Simulation summary

Crystal & Functional & Remark & log10(k_∞/k_coll) at 100 °C & log10(k_∞/k_coll) at 200 °C & log10(k_∞/k_coll) at 300 °C & log10(k_∞/k_coll) at 400 °C \\
\hline
gas-phase formation of WCl4I2 and HCl from WCl5I and HI by protonolysis & transition-state theory with Eckart tunneling on ωB97M-V//ωB97X-D3(BJ) & this method missed its lab check on rates & -19.8 & -16.5 & -14.2 & -12.7 \\
gas-phase silylation Pt(MeCp)(CH3)3 + SiHCl3 → Pt(SiCl3)(MeCp)(CH3)2 + CH4 & transition-state theory with Eckart tunneling on ωB97M-V//ωB97X-D3(BJ) & not checked against measurements; part of the path wasn't followed, so the barrier may be higher & -24.7 & -20.8 & -18.2 & -16.3 \\